DFT results

r²SCAN gives the (010) surface of Ba3CaSb2O9 (C2/c) (ending in Ba2O2 (out of Ba2Sb2O2) over 2 O, 2 Sb (out of Ba2Sb2O2) and 4 O) a surface energy of 1.16 J/m2.
r2SCAN+U predicts that the (10-1) SrVF6 surface (P-1) (top layer F, then F and F) has a surface energy of 0.21 J/m2.
r2SCAN+U predicts that the (010) surface of steedeite (NaMn2H2Si3BO11) (top layer O, then 2 O) has a surface energy of 0.72 J/m2.
r²SCAN gives the (100) Li2Sr3 surface (P4_2/mnm) (top layer Sr, then Sr and 2 Li) a surface energy of 0.44 J/m2.
r2SCAN+rVV10 gives the (10-10) Na6MnTe4 surface (P6_3mc) (top layer Na, then 2 Na) a surface energy of 0.32 J/m2.
r²SCAN predicts that the (101) cadmium germanium nitride surface (I-42d) (top layer a half layer of N, then Cd) has a surface energy of 1.80 J/m2.
r2SCAN+rVV10 predicts that the (106) surface of beta-TeO2 (Pbca) (ending in 0.5 O (out of TeO) over Te0.5O0.5 (out of TeO2), half a plane of O, 0.5 O (out of TeO2), 0.5 Te (out of TeO), half a plane of TeO, half a plane of TeO2, half a plane of O, half a plane of O, half a plane of TeO2, half a plane of TeO, Te0.5O (out of TeO), TeO1.5 (out of TeO2), O, half a plane of O, Te0.5O1.5 (out of TeO2), TeO0.5 (out of TeO) and TeO) has a surface energy of 0.34 J/m2.
r2SCAN+rVV10 predicts that the (111) NaCl-type tin(II) telluride surface (top layer a half layer of Te, then Sn) has a surface energy of 0.48 J/m2.
r²SCAN predicts that the (10-11) ScRh3Si7 surface (R-3c) (top layer a half layer of RhSi, then Si, Si, RhSi and Sc) has a surface energy of 1.69 J/m2.
r²SCAN predicts that the (001) surface of CsHSi2O5 (Pnma) (ending in half a plane of H over Cs) has a surface energy of 0.36 J/m2.
r2SCAN+U predicts that the (100) β-calcium chromite surface (top layer Ca, then O) has a surface energy of 1.75 J/m2.
r2SCAN+rVV10 predicts that the (100) orthorhombic antimony triselenide surface (Pnma) (top layer Se, then Sb) has a surface energy of 0.21 J/m2.
r²SCAN gives the (001) CaYCuSe3 surface (Cmcm) (top layer a half layer of CaCuSe, then Se) a surface energy of 0.54 J/m2.
r2SCAN+rVV10 gives the (100) BiInSe2 surface (C2/m) (top layer a half layer of Bi, then a half layer of Bi and 2 Se) a surface energy of 0.38 J/m2.
r²SCAN predicts that the (10-10) surface of NdGa2 (P6/mmm) (ending in Ga over Nd) has a surface energy of 1.60 J/m2.
r²SCAN gives the (100) gallium vanadate surface (I-4) (top layer O, then O and GaV) a surface energy of 0.66 J/m2.
r²SCAN predicts that the (10-11) BaYPt2Zn2 surface (P-3m1) (top layer a half layer of Y, then Pt) has a surface energy of 1.02 J/m2.
r2SCAN+rVV10 predicts that the (010) surface of Ba3SnP3 (P21/c) (ending in Sn over P) has a surface energy of 0.68 J/m2.
r²SCAN gives the (0001) K2SrCr2O8 surface (R-3m) (top layer K, then 3 O) a surface energy of 0.28 J/m2.
r²SCAN gives the (010) surface of BaSrAuGe2Si (Fmmm) (ending in half a plane of BaSr over AuGe2Si) a surface energy of 0.98 J/m2.
r2SCAN+U gives the (101) surface of MgNiO2 (I41/amd) (ending in NiO over MgO) a surface energy of 1.84 J/m2.
r2SCAN+rVV10 gives the (0001) surface of SnS2 (P63/mmc) (ending in S over Sn) a surface energy of 0.08 J/m2.
r2SCAN+rVV10 predicts that the (11-24) ordered SrAgSb0.5P0.5 surface (P-6m2) (top layer Sr2Ag2SbP, then Sr2Ag2SbP) has a surface energy of 0.82 J/m2.
r²SCAN gives the (11-20) magnesium aluminum oxide surface (P3m1) (top layer a half layer of AlO2, then MgAlO2) a surface energy of 2.14 J/m2. When MgAl2O4 (spinel, Fd-3m) is measured, the mean surface energy is 1.8 J/m² (surface enthalpy, average over faces, derived indirectly, oxide melt solution calorimetry).